Computed values

1. 4H-SiC (space group P6₃mc) in which Mn replaces 6.25% of the Si atoms (3.0×10²¹ cm⁻³), ordered array of neutral impurities on quasi-cubic (k) sites, 4 nearest-neighbor C, pure host's r2SCAN lattice, local symmetry 3m, spin-orbit coupling neglected: TASK on r2SCAN geometries (remark: not checked against measurements; another form is close in energy, and other methods may prefer it) mean energy of the majority-spin Mn d level in the valence band above the valence band edge -0.84 eV, bottom of the majority-spin Mn d level in the valence band (above the valence band edge) -1.45 eV, upper edge of the Mn d states within the valence band in the majority-spin channel, referred to the VBM -0.19 eV, occupation of the Mn d state in the valence band, majority-spin channel 100 %, share on Mn of the majority-spin Mn d level in the valence band 33 %